Simulation summary

Q: What does PBE give for TaNb3 [Fm-3m]?
A: The calculated band gap is 0.00 eV.

Task: estimate the HSE03 result for the (110) surface of LiH [Fm-3m] (12.6 Å film).
Answer: conduction band minimum below the vacuum level 1.10 eV

Q: What does PBE give for the (11-20) ZrTiGe2 surface [R-3m] (5.7 Å thin film)?
A: The D(E) averaged from about 0.2 eV below to about 0.2 eV above EF is 0.790 states/eV per atom.

Q: What does PET-OMat-S+D3(BJ) (machine-learned potential) give for MoW2Se3Te3 [Cm]?
A: The Hill-averaged shear modulus GH is 36.14 GPa, the Young's modulus E in the Hill approximation is 89.26 GPa, the highest Γ-point phonon frequency of the simulation cell is 301.4 cm^-1, the excess enthalpy over a mechanical mixture of R3m MoSeTe and R3m WSeTe is 0.295 meV per atom and the ν_VRH is 0.235.

Q: What does PBEsol give for the neutral tellurium vacancy (V_{Te}) (site 2 of 6) in a sheet of ScBiSb2Te6 (cell size N_atoms = 20) (remark: doubtful)?
A: The conduction band minimum below the vacuum level is 4.68 eV.

Q: What does r²SCAN give for the (001) ε-FeSi-type nickel monosilicide surface (11.3 Å thin film)?
A: The D(E) averaged from about 0.2 eV below to about 0.2 eV above EF is 0.335 states/eV per atom.

Q: What does LDA give for the (010) silver(II,III) oxide surface [P2_1/c] (4.6 Å thin film) (remark: doubtful: it includes the strain energy of another functional's geometry)?
A: The surface energy is 1.30 J/m².

Task: estimate the PBEsol result for a neutral antimony antisite on the arsenic site (Sb_{As}) in In4P2AsSb [P-4m2] (-0.75% biaxial strain in the (001) plane, 32-atom supercell).
Answer: average outward breathing displacement of the defect's nearest neighbours 0.123 Å and maximum displacement of a host atom from its unrelaxed position 0.124 Å

Task: estimate the PBEsol result for the (110) surface of CoCu2 [C2/m] (7.1 Å film).
Answer: WF 4.32 eV

Task: estimate the SevenNet-l3i5 (machine-learned potential) result for a neutral lithium interstitial defect (Li_{i}) in magnesium oxide [R-3m] (biaxially strained by -2.4% in the (111) plane, supercell of 32 atoms, magnesium-rich).
Answer: defect formation enthalpy ΔHf 4.39 eV

Task: estimate the PBEsol result for the (11-20) HfZrCN surface [R3m] (6.5 Å thin film).
Answer: surface energy 3.35 J/m²

Task: estimate the PET-OMAD-S+D3(BJ) (machine-learned potential) result for a sheet of Bi4Sb2Te9 [C2/m] (1 layer).
Answer: formation energy from the elements -0.04 eV per atom

Task: estimate the PBEsol+D3(BJ) result for wurtzite zinc selenide [P6_3mc] (remark: doubtful: it includes the strain energy of another functional's geometry).
Answer: formation energy from the elements -0.59 eV per atom
Measurements on ZnSe (cubic, F-43m) find a formation enthalpy of -168 kJ/mol, or -0.871 eV/atom.

Q: What does r²SCAN give for In3AlO6 [Cm]?
A: The formation energy from the elements is -2.05 eV per atom.

Q: What does PBEsol give for Mg4SnGeSi2N8 [P1]?
A: The mean electronic dielectric constant ε∞ is 4.966 and the long-wavelength refractive index n∞ averaged over polarisation directions is 2.228.

Q: What does PBE give for the neutral lithium vacancy (V_{Li}) (site 2 of 2) in hexagonal lithium peroxide [P6_3/mmc] (cell size N_atoms = 32)?
A: The total spin moment ms of the cell is 1 μ_B and the largest single-site spin moment (m_max) is 0.111 μ_B.

Q: What does r²SCAN give for iron(II) oxide [P4_2/mmc] (remark: not the ground state)?
A: The magnetic moment is 2.00 μ_B/atom.

Q: What does PBE give for the (100) Sc5GaN6 surface [C2/m] (20.3 Å thin film)?
A: The ionization energy is 3.52 eV.

Task: estimate the HSE06 result for Rb4WSeO6 [P3].
Answer: calculated band gap 3.85 eV

Task: estimate the PET-MAD-S 1.6 (machine-learned potential) result for sulfur-site selenium (Se_{S}) (site 2 of 4) in NbW2SnS8 [P-6m2] (1 of 24 replaced) (remark: doubtful: it includes the strain energy of another functional's geometry).
Answer: substitutional energy 0.43 eV

Q: What does RPBE give for pyrite-type PtP2 [Pa-3]?
A: The calculated minimum vertical band gap is 1.590 eV.

Task: estimate the PBE+D3(BJ) result for Bi2Sb2SeTe5 [Cm] (remark: without LO-TO splitting).
Answer: highest optical phonon frequency at Γ 164 cm^-1

Task: estimate the r²SCAN result for the (100) surface of YNi2Si2 [I4/mmm] (7.8 Å film) (remark: doubtful: it includes the strain energy of another functional's geometry).
Answer: surface energy 1.93 J/m²

Task: estimate the PBE result for the (001) surface of Sc2InN3 [Immm] (4.8 Å film).
Answer: surface energy 2.88 J/m²

Task: estimate the PBEsol result for MnFe2Pd3Ni6 [Pm].
Answer: lattice constant a 5.139 Å, lattice parameter b 3.618 Å, unit-cell parameter c 8.096 Å, calculated density 9.746 g/cm³, mean nearest-neighbour distance 2.487 Å and conventional-cell β 108.5 degrees

Task: estimate the SevenNet-0 (machine-learned potential) result for TaNbTeSe7 [P1].
Answer: volume per atom 25.4 Å³/atom

Q: What does PBEsol give for InGa4AlP6 [P1]?
A: The lattice constant a is 3.885 Å, the lattice parameter b is 6.403 Å and the unit-cell parameter c is 10.30 Å.

Q: What does PBE give for LiAgCl2 [C2/m]?
A: The lattice constant a is 12.68 Å, the lattice parameter b is 3.795 Å and the unit-cell parameter c is 6.748 Å.

Q: What does PBE give for AlGaN2 [Cm]?
A: The avg. distance from Ga to its 4 NNs is 1.972 Å and the avg. distance from Al to its 4 NNs is 1.904 Å.

Task: estimate the r²SCAN result for Mo3CrN4 [P-6m2] (remark: doubtful).
Answer: D(E) averaged from about 0.2 eV below to about 0.2 eV above EF 0.498 states/eV per atom

Q: What does PBEsol give for the (010) PdNiGe2 surface [Pmc2_1] (12.0 Å thin film)?
A: The D(E) averaged from about 0.2 eV below to about 0.2 eV above EF is 0.473 states/eV per atom.

Q: What does PBE give for TiWAlC [P-3m1] (remark: doubtful: it includes the strain energy of another functional's geometry)?
A: The formation energy from the elements is -0.40 eV per atom.